{"formula": "Si4O5N2/Si(001)", "case": "O vacancy (charge 0; 2.7 Å into the amorphous Si4O5N2 from the interface; nearest its centre are Si at 1.3 Å, Si at 1.4 Å and O at 2.4 Å) in a stack", "xc": "PBEsol on HSE06 geometries", "remark": "atoms' shifts narrowly missed their lab check; one small model of the interface", "initial-state N 1s binding-energy shift caused by the defect (one atom 2.7 Å from the defect's centre) [eV]": 0.10, "initial-state O 1s binding-energy shift caused by the defect (one atom 3.2 Å from the defect's centre) [eV]": 0.04, "initial-state Si 2p binding-energy shift caused by the defect (mean over 2 atoms 3.6 Å from the defect's centre) [eV]": 0.01, "initial-state O 1s binding-energy shift caused by the defect (mean over 2 atoms 3.7 Å from the defect's centre, the lower in value of 2 sorts there) [eV]": -0.05, "initial-state O 1s binding-energy shift caused by the defect (one atom 3.7 Å from the defect's centre, the higher in value of 2 sorts there) [eV]": -0.01, "initial-state Si 2p binding-energy shift caused by the defect (one atom 3.7 Å from the defect's centre) [eV]": 0.10}
{"formula": "a-InGaZnO4 (cooling rate 3 K/ps)", "case": "H atom (of a hydroxyl; nearest O at 1.002 and 1.51 Å; its O has In at 2.13 Å (which has 6 O), Zn at 2.29 Å (5 O), In at 2.35 Å (6 O)) at interstitial H (charge -1; as a hydroxyl; nearest metals Ga at 2.4 Å, Zn at 2.6 Å, Ga at 2.6 Å, In at 2.7 Å and In at 2.9 Å)", "xc": "LAK on r2SCAN geometries", "remark": "such values missed their lab check, which had only other elements; a learned potential made the glass; metals trap two of the electrons, and in HSE06 such forms are almost never as stable as charge +1; includes a lasting rearrangement of the glass", "quadrupole coupling C_Q of ²H [MHz]": 0.175, "field-gradient asymmetry η": 0.05}
{"formula": "CO2 adsorbed on amorphous SiO2 with 4.1 Si-CH3 per nm²", "case": "coverage 0.69 per nm², reacted: C2H3O2 (with CH3 from the surface, on Si)", "xc": "rev-vdW-DF2//r2SCAN+rVV10", "remark": "not checked against measurements; one small patch, and a learned potential made the glass; other products may be lower", "reactive adsorption energy from the gas (negative if exothermic) [eV]": -0.67}
{"formula": "m-hafnia", "case": "tantalum-for-hafnium substitution, charge 0, spin 1/2, about C1 symmetry, nucleus: Hf with 7 O at 2.05 to 2.25 Å, 3.44 Å from the atom with the most spin", "xc": "hybrid DFT (HSE06)", "remark": "hardly checked against measurements for such a metal; the isotropic part lacks core polarization", "isotropic ¹⁷⁷Hf hyperfine coupling a [MHz]": 9.51, "axial ¹⁷⁷Hf hyperfine coupling b (A∥ = a + 2b) [MHz]": 0.29}
{"formula": "Rh2Si", "sg": "Pnma", "case": "jump of one host Rh atom into a neighboring Rh vacancy, 2.8 Å jump with fractional vector -0.18, -0.5, -0.23, from the 4c Rh site whose nearest neighbor is Si at 2.47 Å to the 4c Rh site whose nearest neighbor is Si at 2.39 Å", "xc": "RPBE + a wind-force scattering model", "remark": "the same calculation in r2SCAN missed its lab check; its sign is often wrong in transition metals", "electron-wind coefficient K, the wind's effective charge times the resistivity (negative if pushed along the electron flow) (current along the jump) [μΩ cm]": -63}
{"formula": "Rh(cyclo[CCH2CH2CHCHCH2CH2CH])/Rh(211)", "xc": "RPBE//rev-vdW-DF2", "remark": "the same calculation in rev-vdW-DF2 missed its lab check", "formation energy (against Rh(s), CH4(g) and H2(g)) [eV]": 8.69}
{"formula": "bixbyite indium(III) oxide", "sg": "Ia-3", "case": "vanadium-for-indium substitution, In site, CN = 6 (O), d_avg = 2.19 Å, M = 1 μB (q = +1), 2 μB (q = 0)", "xc": "DFT (r2SCAN)", "remark": "one charge would lose its carrier to a band; the host also self-traps holes; such energies were too low in their lab check", "vertical emission energy if radiative (hole capture at charge 0) [eV]": 1.04}
{"formula": "cubic WN (tungsten mononitride)", "sg": "Pm-3m", "case": "silver interstitial", "xc": "optB86b-vdW on r2SCAN geometries", "remark": "not checked against measurements; it pushes an atom of W off its site", "solution energy (against bulk Ag) [eV]": 4.75}